{"compound": "Cu4SnPbTe6", "space_group": "Cm", "method": "vdW-DF-cx", "remark": "doubtful: it includes the strain energy of another functional's geometry", "energy of mixing from Cu2SnTe3 and Cu2PbTe3 in the Imm2 structure [meV/atom]": -1.140}